sinoite (Si$_2$N$_2$O), C–C defect pair (C$_\text{N}$–C$_\text{N}$), charge +1, spin 1/2, about C1 symmetry, nucleus: O with 2 Si at 1.59 to 1.63 Å, 2.77 Å from the atom with the most spin
functional: r2SCAN on HSE06 geometries
remark: this charge is never the stable one; in a test radical the isotropic part was over 25% off the all-electron value
isotropic ¹⁷O hyperfine constant A$_{iso}$: -26.7 MHz
¹⁷O anisotropic HFCC A$_{aniso}$ (A∥ = A$_{iso}$ + 2A_aniso): -4.14 MHz

α-Al2O3 [R-3c], vacancy of O, charge +1, spin 1/2, about C2 symmetry, nucleus: O with 4 Al at 1.87 to 1.96 Å, 3.25 Å from the atom with the most spin, mean of 2 alike
functional: r2SCAN on HSE06 geometries
remark: in a test radical the isotropic part was over 25% off the all-electron value
isotropic ¹⁷O hyperfine constant A$_{iso}$: -26.1 MHz
¹⁷O anisotropic HFCC A$_{aniso}$ (A∥ = A$_{iso}$ + 2A_aniso): -5.10 MHz

alpha-quartz SiO$_2$, vacancy–P defect pair (V$_\text{O}$–P$_\text{Si}$), charge 0, spin 1/2, about C1 symmetry, nucleus: O with 2 Si at 1.61 to 1.64 Å, 1.64 Å from the atom with the most spin, the lower in isotropic coupling's size of 2 such
functional: DD-PBE0 on HSE06 geometries
isotropic ¹⁷O hyperfine constant A$_{iso}$: -38.6 MHz
¹⁷O anisotropic HFCC A$_{aniso}$ (A∥ = A$_{iso}$ + 2A_aniso): -2.70 MHz
¹⁷O NQCC: -5.66 MHz
spin-up minus spin-down electron count in the atom's Voronoi cell: 0.018 electrons

monoclinic ordered Hf$_{0.5}$Zr$_{0.5}$O$_2$ [Pc], N interstitial defect, polar orthorhombic phase, Hf and Zr in alternate (001) planes, charge 0, spin 1/2, about C1 symmetry, nucleus: O with 1 N at 1.34 Å, 2 Zr at 2.10 to 2.16 Å and 1 Hf at 2.74 Å, 1.34 Å from the atom with the most spin
functional: HSE06 hybrid DFT
isotropic ¹⁷O hyperfine constant A$_{iso}$: -19.2 MHz
¹⁷O anisotropic HFCC A$_{aniso}$ (A∥ = A$_{iso}$ + 2A_aniso): -33.9 MHz
¹⁷O NQCC: -9.68 MHz
η$_Q$: 0.39
spin-up minus spin-down electron count in the atom's Voronoi cell: 0.185 electrons
local s-channel spin population (PAW-sphere projection): 0.003 electrons

monoclinic InGaZnO$_4$ [P2/m], F–F defect pair (F$_\text{i}$–F$_\text{O}$), Ga and Zn ordered in rows, charge +2, spin 1, on the O site with 2 Ga and 2 Zn at a mean 1.99 Å, about C1 symmetry, nucleus: O with 1 Ga at 1.90 Å and 2 Zn at 2.00 Å, 6.61 Å from the atom with the most spin
functional: HSE06 hybrid DFT
remark: the defect's images may have set the spin's place
isotropic ¹⁷O hyperfine constant A$_{iso}$: -34.0 MHz
¹⁷O anisotropic HFCC A$_{aniso}$ (A∥ = A$_{iso}$ + 2A_aniso): -36.5 MHz
¹⁷O NQCC: -6.42 MHz
η$_Q$: 0.59
spin-up minus spin-down electron count in the atom's Voronoi cell: 0.448 electrons
local s-channel spin population (PAW-sphere projection): 0.012 electrons

rutile TiO$_2$, Cu at the Ti position, charge +2, spin 5/2, about C1 symmetry, nucleus: O with 2 Ti at 1.89 to 1.99 Å and 1 Cu at 1.96 Å, 1.96 Å from the atom with the most spin, mean of 2 alike
functional: HSE06 hybrid DFT
remark: a lower, rearranged state exists
isotropic ¹⁷O hyperfine constant A$_{iso}$: -15.7 MHz
¹⁷O anisotropic HFCC A$_{aniso}$ (A∥ = A$_{iso}$ + 2A_aniso): -4.66 MHz
¹⁷O NQCC: -4.63 MHz
η$_Q$: 0.43
spin-up minus spin-down electron count in the atom's Voronoi cell: 0.166 electrons
local s-channel spin population (PAW-sphere projection): 0.010 electrons

monoclinic HfO2 [P21/c], interstitial Mo, charge -3, spin 1/2, about C1 symmetry, nucleus: O with 4 Hf at 2.17 to 2.28 Å and 1 Mo at 2.23 Å, 2.23 Å from the atom with the most spin
functional: r2SCAN on HSE06 geometries
remark: this charge is never the stable one; in a test radical the isotropic part was over 25% off the all-electron value
isotropic ¹⁷O hyperfine constant A$_{iso}$: -48.9 MHz
¹⁷O anisotropic HFCC A$_{aniso}$ (A∥ = A$_{iso}$ + 2A_aniso): -4.14 MHz

monoclinic Ga$_2$O$_3$, vacancy–N defect pair (V$_\text{O}$–N$_\text{O}$), charge 0, spin 1/2, on the O site with 3 Ga at a mean 1.91 Å and the O site with 4 Ga at a mean 2.01 Å, about Cs symmetry, nucleus: O with 4 Ga at 1.88 to 2.07 Å, 1.88 Å from the atom with the most spin
functional: PBEsol on HSE06 geometries
remark: this charge is never the stable one
isotropic ¹⁷O hyperfine constant A$_{iso}$: -39.4 MHz
¹⁷O anisotropic HFCC A$_{aniso}$ (A∥ = A$_{iso}$ + 2A_aniso): -6.31 MHz
¹⁷O NQCC: -2.65 MHz
spin-up minus spin-down electron count in the atom's Voronoi cell: 0.042 electrons

m-ZrO$_2$, zirconium–oxygen divacancy (V$_\text{Zr}$–V$_\text{O}$), charge -3, spin 1/2, on the O site with 3 Zr at a mean 2.09 Å, about C1 symmetry, nucleus: O with 4 Zr at 2.16 to 2.28 Å, 2.25 Å from the atom with the most spin
functional: PBEsol on HSE06 geometries
isotropic ¹⁷O hyperfine constant A$_{iso}$: -7.78 MHz
¹⁷O anisotropic HFCC A$_{aniso}$ (A∥ = A$_{iso}$ + 2A_aniso): -1.72 MHz
spin-up minus spin-down electron count in the atom's Voronoi cell: 0.014 electrons

zircon-type HfSiO$_4$, P at the Si position, charge 0, spin 1/2, about C2 symmetry, nucleus: O with 1 P at 1.68 Å and 2 Hf at 2.12 to 2.17 Å, 1.68 Å from the atom with the most spin, mean of 2 alike
functional: PBEsol on HSE06 geometries
remark: this charge is never the stable one
isotropic ¹⁷O hyperfine constant A$_{iso}$: -136 MHz
¹⁷O anisotropic HFCC A$_{aniso}$ (A∥ = A$_{iso}$ + 2A_aniso): -24.7 MHz
¹⁷O NQCC: -3.95 MHz
spin-up minus spin-down electron count in the atom's Voronoi cell: 0.162 electrons

hexagonal La$_2$O$_3$, H–H defect pair (H$_\text{i}$–H$_\text{i}$), charge -1, spin 1/2, about C2 symmetry, nucleus: O with 4 La at 2.36 to 2.45 Å and 1 H at 2.46 Å, 2.46 Å from the atom with the most spin, mean of 2 alike
functional: PBEsol on HSE06 geometries
remark: this charge is never the stable one
isotropic ¹⁷O hyperfine constant A$_{iso}$: -8.16 MHz
¹⁷O anisotropic HFCC A$_{aniso}$ (A∥ = A$_{iso}$ + 2A_aniso): -10.1 MHz
¹⁷O NQCC: -0.56 MHz
spin-up minus spin-down electron count in the atom's Voronoi cell: 0.062 electrons

rutile GeO$_2$, vacancy–F defect pair (V$_\text{Ge}$–F$_\text{O}$), charge -2, spin 1/2, about Cs symmetry, nucleus: O with 3 Ge at 1.87 to 1.92 Å, 2.65 Å from the atom with the most spin, mean of 2 alike
functional: HSE06 hybrid DFT
isotropic ¹⁷O hyperfine constant A$_{iso}$: -3.95 MHz
¹⁷O anisotropic HFCC A$_{aniso}$ (A∥ = A$_{iso}$ + 2A_aniso): -3.66 MHz
¹⁷O NQCC: 7.64 MHz
η$_Q$: 0.14
spin-up minus spin-down electron count in the atom's Voronoi cell: 0.017 electrons
local s-channel spin population (PAW-sphere projection): 0.001 electrons